Calculated properties

CdSiNSb(11-20) surface (P3m1), 7.8 Å thick film by r2SCAN meta-GGA -> EA 3.7 eV
Ga<sub>2</sub>In<sub>4</sub>SeS<sub>5</sub>, ultrathin sheet by PBE0@PBE (remark: doubtful) -> EA 3.8 eV
ordered Ga<sub>0.8</sub>Al<sub>0.2</sub>As(0 1 0) surface (Cm), 8.2 Å thick film by HSE06@PBE -> EA 3.7 eV
Hf<sub>2</sub>N<sub>2</sub>O(1 0 0) surface (C2/m), 4.4 Å thick film by optB88-vdW -> EA 3.3 eV
wurtzite ZnSe(10-10) surface, 10.4 Å thick film by HSE06@PBE -> EA 3.6 eV [experimental value: ZnSe (F-43m): electron affinity = 4.09 eV (300 K)]
GeSb<sub>2</sub>Se<sub>4</sub>, ultrathin sheet, at an in-plane biaxial strain of +2.4% by r2SCAN meta-GGA (remark: doubtful) -> EA 5.9 eV
Ge<sub>2</sub>Si(11-20) surface (P3m1), 5.9 Å film with H-terminated surfaces by GGA-PBE -> EA 3.2 eV
Sn<sub>3</sub>TiS<sub>7</sub>Se, ultrathin sheet by GGA-PBEsol (remark: doubtful) -> EA 6.0 eV
Sn<sub>2</sub>MgO<sub>5</sub>(0 0 1) surface (Cmcm), 5.1 Å thick film by PBE+D3(BJ) -> EA 5.5 eV
Al<sub>2</sub>ScInO<sub>6</sub>(0 1 0) surface (P2<sub>1</sub>/c), 7.7 Å thick film by r2SCAN meta-GGA -> EA 3.6 eV
ordered Zr<sub>0.5</sub>Ti<sub>0.5</sub>O<sub>2</sub>(0 1 0) surface (P2<sub>1</sub>/m), 3.6 Å thick film by GGA-PBEsol -> EA 4.2 eV
In<sub>3</sub>PSb<sub>2</sub>(1 0 0) surface (I-4m2), 6.8 Å thick film by GGA-PBE -> EA 4.4 eV
ZnBaF<sub>4</sub>(0 1 0) surface (Cmc2<sub>1</sub>), 7.3 Å thick film by B3LYP -> EA 1.9 eV
SnSSe (P21/m), sheet, 1 layer by r2SCAN+D3(BJ) -> EA 5.2 eV
ZnSiN<sub>2</sub>(11-20) surface (R3m), 4.6 Å thick film by GGA-PBEsol -> EA 4.6 eV
NbLiO<sub>2</sub>(11-20) surface (P6<sub>3</sub>/mmc), 5.8 Å thick film by GGA-PBE -> EA 2.4 eV
chalcopyrite InCuTe<sub>2</sub>(1 1 0) surface, 8.7 Å thick film by GGA-PBEsol -> EA 3.9 eV
ZnMg<sub>5</sub>O<sub>6</sub>, film, in (100) orientation,, thickness ~13 Å, Sn replacing the outermost Mg atoms by LAK -> EA 3.1 eV
Ga<sub>2</sub>InP<sub>3</sub>(1 0 0) surface (Imm2), 7.9 Å thick film by DFT-LDA -> EA 4.2 eV
NaKSe(1 1 0) surface (F-43m), 7.7 Å thick film by HSE06@PBE -> EA 2.0 eV
4H-SiC(10-10) surface, 5.3 Å film with H-terminated surfaces by GGA-PBE -> EA 1.9 eV
GaLiSe<sub>2</sub>(1 1 0) surface (I-42d), 6.2 Å thick film by HSE06@PBE -> EA 3.2 eV
wurtzite MgTe(11-20) surface, 11.4 Å thick film by GGA-PBEsol -> EA 3.3 eV
NaSbSeTe (R3m), (11-20) surface, 10.6 Å film by SCAN -> EA 3.8 eV